Calculated properties

UFe2CSi [Cmcm], Ge substituting for Si, 25% Ge
functional: r²SCAN
remark: doubtful
near-Fermi-level density of states (DOS, window half-width ≈ 0.4 eV): 0.888 states/eV per atom
spin polarization near EF: 37.99 %
net μ_spin per cell: 2.583 μB
maximum local spin moment: 1.746 μB

Ag1 Cu3 Pd6 Sb2 [Cm, No. 8]
functional: HISS
near-Fermi-level density of states (DOS, window half-width ≈ 0.4 eV): 0.252 states/eV per atom

HgSb2 [P-3m1], neutral O interstitial, 27-atom cell
functional: r²SCAN
near-Fermi-level density of states (DOS, window half-width ≈ 0.4 eV): 0.271 states/eV per atom

1T-HfTe2 [P-3m1], W substituting for Hf, 1 in 9
functional: r²SCAN+rVV10
near-Fermi-level density of states (DOS, window half-width ≈ 0.4 eV): 0.349 states/eV per atom

Al1 Mg1 Pt2 [I4/mmm, No. 139], Ag_Mg defect, 1/8 substitution
functional: r²SCAN+SOC
near-Fermi-level density of states (DOS, window half-width ≈ 0.4 eV): 0.244 states/eV per atom

L12 PdCu3 [Pm-3m], Ta substituting for Pd, 1 in 8
functional: LDA (VWN)
near-Fermi-level density of states (DOS, window half-width ≈ 0.4 eV): 0.430 states/eV per atom

Ca1 Ga1 In6 [P4/mmm, No. 123], neutral Ca_Ga defect, 32 atoms per supercell
functional: HSE
near-Fermi-level density of states (DOS, window half-width ≈ 0.4 eV): 0.392 states/eV per atom

B14 Nb13 Pt1 [C2, No. 5]
functional: r²SCAN+SOC
near-Fermi-level density of states (DOS, window half-width ≈ 0.4 eV): 0.296 states/eV per atom

Ge1 Rh2 Si1 Sr1 [I4mm, No. 107], neutral V_Ge defect, 25 atoms per supercell
functional: r²SCAN+SOC
near-Fermi-level density of states (DOS, window half-width ≈ 0.4 eV): 0.369 states/eV per atom

Hf3 Te2 [I4/mmm, No. 139], Zn_Hf defect (10-fold site), 1/15 substitution
functional: rVV10
near-Fermi-level density of states (DOS, window half-width ≈ 0.4 eV): 0.568 states/eV per atom

Au3 La2 [I4/mmm, No. 139], Pt_Au defect (next to 6 Au and 8 La), 1/15 substitution
functional: LDA
near-Fermi-level density of states (DOS, window half-width ≈ 0.4 eV): 0.626 states/eV per atom

Ag1 Al12 Cu4 Ir1 Pt2 [Cm, No. 8]
functional: rev-vdW-DF2
near-Fermi-level density of states (DOS, window half-width ≈ 0.4 eV): 0.196 states/eV per atom

MgCu2O3 [Pmmn], C substituting for O (5-fold site), 8.33% C
functional: optB86b-vdW
near-Fermi-level density of states (DOS, window half-width ≈ 0.4 eV): 0.309 states/eV per atom

C1 Si5 [P2/m, No. 10], neutral Si_i defect, 24 atoms per supercell
functional: GGA-PBEsol
near-Fermi-level density of states (DOS, window half-width ≈ 0.4 eV): 0.168 states/eV per atom

Al6 Fe1 [Cmcm, No. 63], Co_Al defect (site 3 of 3), 1/24 substitution
functional: r²SCAN+rVV10
near-Fermi-level density of states (DOS, window half-width ≈ 0.4 eV): 0.339 states/eV per atom

Al1 Ge2 La1 [P-3m1, No. 164]
functional: LDA
near-Fermi-level density of states (DOS, window half-width ≈ 0.4 eV): 0.324 states/eV per atom

As2 Fe1 Rh1 Sr1 [I-4m2, No. 119], neutral V_Sr defect, 25 atoms per supercell
functional: GGA-PBEsol
near-Fermi-level density of states (DOS, window half-width ≈ 0.4 eV): 0.500 states/eV per atom

GdFeO3-type LaTiO3
functional: HSE12s
near-Fermi-level density of states (DOS, window half-width ≈ 0.4 eV): 0.292 states/eV per atom

C6 Hf2 Nb1 Ta3 [P-1, No. 2], neutral Ta_Hf defect, 24 atoms per supercell
functional: r²SCAN
near-Fermi-level density of states (DOS, window half-width ≈ 0.4 eV): 0.286 states/eV per atom

Au2 Ca1 In8 Ir2 Sr3 [Cm, No. 8]
functional: GGA-PBEsol
near-Fermi-level density of states (DOS, window half-width ≈ 0.4 eV): 0.467 states/eV per atom
mixing energy relative to Sr2IrAuIn4 and Ca2IrAuIn4 in the Amm2 structure: -0.120 meV per atom

Ag1 Ca2 [I4/mcm, No. 140], neutral O_i defect, 24 atoms per supercell
functional: r²SCAN
near-Fermi-level density of states (DOS, window half-width ≈ 0.4 eV): 0.656 states/eV per atom

SrLaPt2P2 [P63/mmc], neutral La-on-Pt antisite, 48-atom cell
functional: r²SCAN
near-Fermi-level density of states (DOS, window half-width ≈ 0.4 eV): 0.322 states/eV per atom

ordered Pt2Ge0.2Si0.8 [C2/m, No. 12]
functional: GGA-PBEsol
near-Fermi-level density of states (DOS, window half-width ≈ 0.4 eV): 0.263 states/eV per atom
polycrystalline shear modulus in the Voigt-Reuss-Hill approximation: 73.52 GPa
E_VRH: 198.9 GPa
ν_VRH: 0.353

Ag3Te [Pm-3m], Pb substituting for Ag, 1 in 24
functional: HSE
near-Fermi-level density of states (DOS, window half-width ≈ 0.4 eV): 0.172 states/eV per atom